First-principles data

When sinoite (Si2N2O) is calculated with GGA-PBE, the computed smallest direct gap is 5.068 eV. When Zn2Sn2P3As [C2, #5] (+2% (010) biaxial strain) is calculated with GGA-PBEsol, the lattice constant a is 12.98 Å, the lattice constant b is 5.549 Å, the lattice constant c is 5.794 Å, the density is 4.767 g/cm³, the mean distance to the nearest neighbour is 2.427 Å and the shortest distance from P to its first shell of neighbours is 2.375 Å. When Rb4Pd3Ni3S8 (rubidium palladium nickel sulfide) [C2, #5] (+2% (001) biaxial strain) is calculated with r²SCAN, the lattice constant a is 5.995 Å, the lattice constant b is 27.81 Å, the lattice constant c is 5.997 Å, the density is 4.145 g/cm³, the mean distance to the nearest neighbour is 2.520 Å and the shortest distance from Pd to its first shell of neighbours is 2.345 Å. We ran DFT-LDA on WReS3Se [P3m1, #156] and found that its density of states within about 0.4 eV of the Fermi level is 0.406 states/eV per atom. We ran PBE+U on BaMnPBi [I4/mmm, #139] and found that its computed band gap is 0.18 eV. When Ga4AlIn3As8 (gallium aluminum indium arsenide) [R3m, #160] is calculated with MACE-MPA-0 (machine-learned potential), the elastic constant C44 is 21.57 GPa, the Poisson's ratio (Hill average) is 0.310, the Vickers hardness (empirical estimate) is 3.721 GPa, the longitudinal speed of sound in a polycrystal is 4.232 km/s, the transverse speed of sound in a polycrystal is 2.221 km/s and the elastic Debye temperature is 249.8 K. When MnFeCoNi5 intermetallic [Pmmm, #47] is calculated with SevenNet-0 (machine-learned potential), the lowest optical phonon at the zone centre (negative if imaginary) is 111.7 cm⁻¹. When Mo2O3S3 [C2/m] (at 5 GPa) is calculated with DFT-LDA, the density of states within about 0.2 eV of the Fermi level is 0.343 states/eV per atom.